GaS (space group P63mc); PBE+D3(BJ); ΔHf: -0.74 eV atom⁻¹ [lab value: GaS (P63/mmc): formation enthalpy = -1.01 eV/atom (298 K, combustion calorimetry)]